Computed values

| Crystal | Space group | System | Functional | Remark | Result |
|---|---|---|---|---|---|
| Fe–I pair (neutral atoms, isolated) | - | zero of energy at infinitely separated atoms, lowest electronic state obtained | scalar-relativistic ωB97M-V | not checked against measurements | interaction energy at a separation of 0.3 Å 8572.6 eV; interaction energy at a separation of 0.35 Å 5794.5 eV; interaction energy at a separation of 0.4 Å 4059.4 eV; interaction energy at a separation of 0.45 Å 2922.1 eV; interaction energy at a separation of 0.5 Å 2098.7 eV; interaction energy at a separation of 0.6 Å 1126.5 eV |
| amorphous In-Ga-Zn-O (In:Ga:Zn = 3:1:1) | - | In atom (neighbours O at 2.12, 2.14, 2.15, 2.21, 2.22 and 2.35 Å; nearest metal Ga at 2.90 Å), defect-free, melt-quenched sample 1 | r2SCAN ΔSCF | not checked against measurements; a learned potential made the glass | In 3d core-level binding energy shift relative to the In average in the defect-free film 0.14 eV |
| YRh2Si | P63/mmc | r2SCAN structure | LAK | - | average carrier speed at the Fermi level 5.18 ×10⁵ m/s |
| zinc-blende GaAs | F-43m | vacancy of Ga, charge -1, spin 1, about C3v symmetry, nucleus: As with 3 Ga at 2.43 Å, 3.63 Å from the atom with the most spin | HSE06 hybrid DFT | probably depends on the cell's size; rough, as it's sensitive to the k-mesh | arsenic-75 quadrupolar coupling constant CQ -49.9 MHz; EFG asymmetry parameter η 0.00 |
| molybdenum | Im-3m | uniaxial tension along [111] superimposed on a constant hydrostatic tensile stress of 2 GPa, other stress components relaxed, stress and strain relative to the hydrostatic state | r2SCAN meta-GGA | - | volume change at 1% tensile strain 0.3 %; volume change at 2.5% tensile strain 0.9 %; volume change at 5% tensile strain 1.8 %; volume change at 7.5% tensile strain 2.7 %; volume change at 10% tensile strain 3.6 %; volume change at 12.5% tensile strain 4.5 % |
| Cu(100), with half a layer of Cl in fourfold hollows (c(2×2)) | - | reaction BuSH → SBu* + H* (by S-H scission, on the surface's metal atoms; BuSH = butanethiol), 1.01 nm² cell | RPBE//r2SCAN+rVV10 | not checked against measurements; other bonds change too | ΔEr for forming the adsorbed products from the non-interacting reactants 2.19 eV |
| La2Cu2In | P4/mbm | DFT-r2SCAN optimised crystal structure | r2SCAN + Boltzmann transport with a constant mean free path | this method missed its lab check; the mean Hall coefficient's sign depends on the scattering that is assumed; the bands' parts of the mean Hall coefficient nearly cancel, so unequal scattering could change even its sign | normal Hall coefficient at 295 K (low field along a, negative for n-type conduction) 0.447 ×10⁻¹⁰ m³/C; ordinary Hall coefficient R0 in the low-field limit (T = 295 K, H ∥ c, negative for electrons) 2.58 ×10⁻¹⁰ m³/C; 295 K ordinary Hall coeff. (low field, avg. over directions, − for electrons, + for holes) 1.16 ×10⁻¹⁰ m³/C |
| silicon | - | complex of a Si vacancy and H at an interstitial site, charge 0, Cs symmetry, local vibrational mode: the highest of 3, mainly a stretch of Si-H | r2SCAN meta-GGA | - | ω_harm 2160 cm-1; ω_harm (64-site cell, 1 k-point) 2124 cm-1; harmonic LVM frequency ω after D-for-H substitution at the defect 1552 cm-1; harmonic vibrational frequency with silicon-30 substituted for silicon-28 at a site 1.49 Å from the defect's hydrogen atom 2158 cm-1 |
| reaction Ni(dmap)* → Ni* + dmap* on Ni(111) | - | dmap: 1-dimethylamino-2-propoxide | harmonic transition-state theory on rev-vdW-DF2 | this method missed its lab check on barriers; close to its periodic image, so may depend on the cell's size; no saddle, as the path falls straight to the products | lg(k_fwd/s⁻¹) at 200 °C 3.9; lg(k_fwd/s⁻¹) at 300 °C 5.3; lg(k_fwd/s⁻¹) at 400 °C 6.2; log10(k_rev/s⁻¹) at 300 °C, per site at unit coverages 8.6 |
| amorphous Al2O3 bearing 7.2 OH groups per square nanometer | - | O atom (bonded to H and S; donating an H bond to O) of intact adsorbed MeSO3H, surface coverage 0.90 nm⁻² | r2SCAN ΔSCF on r2SCAN+rVV10 geometries | not checked against measurements; one small patch, and a learned potential made the glass; the surface is metastable, as it has a lower form; at best metastable, as a reacted form is lower | core-level O 1s binding-energy shift (relative to O bonded to H and S in gaseous MeSO3H) -1.69 eV; initial-state part of the O 1s shift (relative to O bonded to H and S in gaseous MeSO3H) -0.46 eV; final-state (screening) part of the O 1s shift (relative to O bonded to H and S in gaseous MeSO3H) -1.23 eV |
| gallium nitride | - | substitutional Fe on the Ga site, μ_tot(q = 0) = 5 μB, μ_tot(q = -1) = 4 μB | DD-r2SCAN | this level is far from its measurements; such values missed their lab check | structural relaxation energy of the q = 0 state from the atomic positions of the q = -1 state 0.57 eV; mean number of phonons emitted (Huang–Rhys factor) on relaxing in charge state 0 from the charge -1 geometry 7.8; effective phonon energy ħΩ in charge state 0, along the 0/-1 configuration coordinate 68 meV; structural relaxation energy of the q = -1 state from the atomic positions of the q = 0 state 0.55 eV; mean number of phonons emitted (Huang–Rhys factor) on relaxing in charge state -1 from the charge 0 geometry 7.8; effective phonon energy ħΩ in charge state -1, along the 0/-1 configuration coordinate 64 meV |
| the gas-phase dissociative electron attachment e⁻ + Rh(CO)(CNMe) → Rh(CO)⁻ + CNMe | - | CNMe: methyl isocyanide | B2GP-PLYP-D3(BJ)//ωB97X-D3(BJ) | not checked against measurements | reaction threshold energy from thermochemistry at 0 K 0.34 eV |
| methylated amorphous SiO2 (a model of SiOCH), with 2.8 Si-CH3 and 1.4 OH per nm² | - | reaction O-[C4H12NSi]* + Ru(dmpd)2 → O-Ru(dmpd)* + [C4H12NSi]dmpd (Ru(dmpd)2 = bis(2,4-dimethylpentadienyl)ruthenium) at a full inhibitor layer of bis(dimethylamino)dimethylsilane (bound by SiMe2(NMe2)2 + H* → SiC4H12N* + C2H7N; 0.7 per nm²), 1.45 nm² cell, gas at 10 Pa | transition-state theory on optB88-vdW//r2SCAN+rVV10 | not checked against measurements; from a constrained structure, not a true saddle; one patch of a glass that a learned potential made; the final products' energy is unknown; the slab may have a lower form; with estimated vibrations | log10 of the net rate per site in s⁻¹ at 150 °C, ignoring competing reactions -45.3; log10 of the net rate per site in s⁻¹ at 250 °C, ignoring competing reactions -36.8; log10 of the net rate per site in s⁻¹ at 350 °C, ignoring competing reactions -31.0 |
| surface reaction cyclo[BBB](ads) → BBB(ads) on Ru(0001) | - | - | harmonic transition-state theory on rev-vdW-DF2 | this method missed its lab check on barriers | lg(k_fwd/s⁻¹) at 200 °C 11.8; lg(k_fwd/s⁻¹) at 300 °C 12.0; lg(k_fwd/s⁻¹) at 400 °C 12.2; log10 of the reverse rate coefficient in s⁻¹ at 300 °C 4.5 |
| H_i defect in amorphous Ga-Zn oxide, cation ratio Ga:Zn = 1:5 | - | charge -1, hydroxyl O bonded to Ga at 1.91 Å and Zn at 2.08 and 2.18 Å, next O at 2.36 Å from H | r2SCAN meta-GGA | a learned potential made the glass; this method's wavenumbers just missed their lab check | ν_O-H (harmonic) 3630 cm-1; O–H distance 0.971 Å; Bader charge on H 0.60 e |
| AlH(CH3)I adsorbed at the Al-terminated γ-TiAl(110) surface | - | - | rev-vdW-DF2 | this method missed its lab check on binding energies; some starts fell apart, so it may be short-lived | Gibbs adsorption energy within the harmonic approximation at 200 °C and 10 Pa -0.52 eV; Gibbs adsorption energy within the harmonic approximation at 300 °C and 10 Pa -0.24 eV; Gibbs adsorption energy within the harmonic approximation at 400 °C and 10 Pa 0.03 eV |
| scandium trialuminide | Pm-3m | Ru_Al at the (111) APB, with a 1/2[1-10] translation across the fault, measured from the value at its bulk site | RPBE on rescaled r2SCAN geometries (VASP) | not checked against measurements | site energy at 1.1 Å from the fault center with 8 Al and 4 Sc neighbors 0.128 eV; site energy at 1.1 Å from the fault center with 9 Al and 3 Sc neighbors -0.230 eV |
| InF3 + SiH3 → InF2 + SiH3F (abstraction, gas phase) | - | - | PBE0-D3(BJ)//ωB97X-D3(BJ) | - | ΔHr(T = 298 K) -198.0 kJ mol⁻¹ |
| melt-quenched amorphous InGaZnO4 (quench rate 270 K/ps) | - | Ga atom (bonded to 5 O; to 4 O without the defect; 2.69 Å from the defect) at an O vacancy (charge 0; the missing O was bonded to 1 Ga and 2 Zn; nearest metals Ga at 1.5 Å, Zn at 1.7 Å, Zn at 1.9 Å, Ga at 2.7 Å and Ga at 2.7 Å) | r2SCAN meta-GGA | not checked against measurements; a learned potential made the glass; includes a lasting rearrangement of the glass; with the core hole its sign may differ | Ga 1s XPS binding energy shift (initial-state approximation) referenced to the mean of all Ga sites in the defect-free film 0.13 eV; Ga 1s binding energy shift without final-state effects, relative to the same atom in the absence of the defect 0.00 eV |
| hydrogen-covered Si0.5Ge0.5 (001) surface with 2×1 periodicity, apart from the reaction site, with in-plane lattice constrained to silicon (ε = −2.0%) | - | reaction SiHCl3(g) → SiHCl2* + Cl* (dissociative adsorption; SiHCl2 goes to the Ge atom and Cl to the Si atom) at the two atoms of one dimer (bare Si and bare Ge), A = 2.36 nm² per surface cell | transition-state theory on HSE06-D3(BJ)//r2SCAN+rVV10 | r2SCAN+rVV10 missed its lab check on barriers; a barrierless path may exist; one random arrangement of the alloy | common logarithm of the barrier-crossing frequency per free site, in s⁻¹, from the gas at 1 Torr and 400 °C 2.6; common logarithm of the barrier-crossing frequency per free site, in s⁻¹, from the gas at 1 Torr and 600 °C 2.3; common logarithm of the barrier-crossing frequency per free site, in s⁻¹, from the gas at 1 Torr and 800 °C 2.2; common logarithm of the barrier-crossing frequency per free site, in s⁻¹, from the gas at 1 Torr and 1000 °C 2.1; log k (base 10, s⁻¹) referenced to the adsorbed state, T = 400 °C 9.3; log k (base 10, s⁻¹) referenced to the adsorbed state, T = 600 °C 9.8 |
| hydrogen-containing amorphous carbon (36 at.% H, cell formula C96H54) | - | reaction C=C + HF → C(F)-CH of one molecule with one C=C bond, at one 1.35 Å bond picked as typical, with the attacked C bonded to 3 C, and the double bond's other C to 1 H and 2 C at angles of 120° and 124° to the bond, in the product | r2SCAN+rVV10 | the glass is a bond-switching model | Bader charge on the attacked C atom 0.49 e; Bader charge of the double bond's other C 0.03 e; atoms-in-molecules (AIM) net charge of the molecule's fluorine -0.66 e; Bader charge of the transferred hydrogen -0.02 e |
| second intermediate in the aqueous cleavage of the Si-O bond of Si(OSiH3)F2-OSiH3 (a cluster model of SiO2) by two HF | - | 3 further explicit waters, etchant at 1 mol/L, its parts already together, associative path; at this point: adduct | ωB97M-V/SMD//B3LYP-D4 | - | Wiberg bond index of the Si–O bond to the leaving group 0.43; IAO partial charge of the central Si 2.03 e; IAO-derived partial atomic charge on the O being displaced -0.85 e |
| aminated monoclinic HfO2 (001), bearing 3.8 bridging NH2 per nm² and 3.8 bridging OH per nm² | - | etch step *Hf + *NH2 + HF(g) + NH3(g) → *Hf-F + NH3(g) + NH3(g) (HF turning NH2 into NH3, with NH3 as the proton's relay), surface area of 1.06 nm² per cell | rev-vdW-DF2//r2SCAN+rVV10 | not checked against measurements; a lower path may exist; the surface is metastable, as it has a lower form | barrier height measured from the adsorbed state 0.06 eV; relative energy of the transition state, with the separated reactants as zero -1.18 eV; reverse barrier from the adsorbed products 0.61 eV |
| Ru5 cluster adsorbed on clean RuO2(110) | - | lowest-energy geometry found, no chemical reaction with the support | RPBE | the same calculation in r2SCAN+rVV10 missed its lab check; rests on an intact structure that is metastable against reacting with the surface; the slab's magnetism may be an artefact | dissociation energy into adsorbed 3-atom and 2-atom clusters 2.66 eV |